DFT results

gaseous HfCl3(NEtMe), name: trichloro(ethylmethylamido)hafnium by B2GP-PLYP-D3(BJ)//ωB97X-D3(BJ) (remark: not checked against measurements) => vertical ionization potential 9.08 eV, adiabatic ionization energy 8.49 eV, adiabatic electron affinity (EA_a) 0.49 eV, anion vertical detachment energy 1.51 eV
gaseous Al(allyl)2, name: bis(allyl)aluminium by ωB97M-V//ωB97X-D3(BJ) (remark: not checked against measurements) => vertical ionization potential 6.59 eV, adiabatic ionization energy 5.67 eV, vertical electron affinity (VEA) 0.91 eV, adiabatic electron affinity (EA_a) 1.33 eV, anion vertical detachment energy 1.60 eV